| formula | case | functional | remark | initial-state ΔBE(O 1s) vs. the O mean in the defect-free film [eV] | O 1s BE shift (initial state only, same atom, defective minus pristine) [eV] |
|---|---|---|---|---|---|
| a-In–Ga–Zn–O with cation ratio In:Ga:Zn = 4:1:1 | O atom (bonded to 3 In; to 3 In and 1 Zn without the defect; 2.58 Å from the defect) at an O vacancy holding one H (charge +1; as H on metal; the missing O was bonded to 3 In; nearest metals In at 2.1 Å, In at 2.2 Å, In at 2.9 Å, In at 3.7 Å and In at 3.7 Å) | r2SCAN | not checked against measurements; a learned potential made the glass; without the cell's charged background, about 0.2 eV higher per unit of positive charge; with the core hole its sign may differ | -0.64 | -0.17 |